Computed values

| Compound | Space group | System | Method | Strain energy per atom [meV atom⁻¹] | Uniaxial stress (+ tensile, − compressive) [GPa] |
|---|---|---|---|---|---|
| Cd4HgS5 | P3m1 | -0.8% uniaxial strain parallel to [0001] | PET-OMAD-S (machine-learned potential) | 0.290 | -0.488 |